Calculated properties

formula & system & theory & remark & result \\
\hline
amorphous oxide of In and Zn in the atomic ratio 5:1 & O atom (neighbours Zn at 1.94 Å (which has 4 O), In at 2.05 Å (5 O), In at 2.20 Å (6 O), In at 2.27 Å (6 O)), pristine, quenched model 7, 1 eV broadening, energies calibrated against the measured ZnO peak & r²SCAN with a full core hole & not checked against measurements; a learned potential made the glass & O K-edge absorption intensity at the top of peak 1 of 3 (as a cross section) 0.81 Mb; O K-edge absorption cross section at the 2nd of 3 peaks 0.78 Mb; O K-edge XANES intensity at the top of peak 3 of 3 (as a cross section) 0.44 Mb \\
amorphous InGaZnO4 of low density (5.24 g/cm³) & O atom (of a hydroxyl; neighbours Ga at 1.93 Å (which has 4 O), In at 2.36 Å (6 O), Zn at 2.44 Å (5 O); H at 0.967 Å; 0.97 Å from the defect) at interstitial H (charge +1; as a hydroxyl; nearest metals Ga at 2.5 Å, Zn at 2.7 Å, In at 2.9 Å, Ga at 3.0 Å and In at 3.0 Å), 1 eV broadening, energy scale calibrated to ZnO's measured peak & LAK with a full core hole on r²SCAN geometries & not checked against measurements; a learned potential made the glass & O K-edge absorption intensity at the top of peak 1 of 3 (as a cross section) 1.12 Mb; O K-edge absorption cross section at the 2nd of 3 peaks 1.01 Mb; O K-edge XANES intensity at the top of peak 3 of 3 (as a cross section) 0.35 Mb \\
amorphous oxide of Ga and Zn in the atomic ratio 1:2 & O atom (neighbours Ga at 1.92 Å (which has 5 O), Zn at 1.93 Å (4 O), Zn at 1.95 Å (4 O), Zn at 2.39 Å (5 O)), pristine, quenched model 1, 1 eV broadening, energies calibrated against the measured ZnO peak & r²SCAN with half a core hole & not checked against measurements; a learned potential made the glass & O K-edge absorption intensity at the top of peak 1 of 3 (as a cross section) 1.17 Mb; O K-edge absorption cross section at the 2nd of 3 peaks 0.64 Mb; O K-edge XANES intensity at the top of peak 3 of 3 (as a cross section) 0.51 Mb \\
amorphous oxide of Ga and Zn in the atomic ratio 5:1 & O atom (neighbours Ga at 1.86 Å (which has 4 O), Ga at 1.90 Å (5 O), Ga at 2.13 Å (5 O), Zn at 2.15 Å (3 O); 3.45 Å from the defect) at an O vacancy (charge 0; the missing O was bonded to 2 Ga and 1 Zn; nearest metals Zn at 1.6 Å, Ga at 1.7 Å, Ga at 1.7 Å, Ga at 3.2 Å and Ga at 3.7 Å), broadening width 1 eV, energies corrected to reproduce the experimental peak in ZnO & LAK with a full core hole on r²SCAN geometries & not checked against measurements; a learned potential made the glass & O K-edge absorption intensity at the top of peak 1 of 2 (as a cross section) 1.17 Mb; O K-edge absorption cross section at the 2nd of 2 peaks 0.82 Mb \\